[DFT-HSE06] Bi2SnTe4 (No. 166) (remark: without spin-orbit coupling): theoretical energy gap = 0.80 eV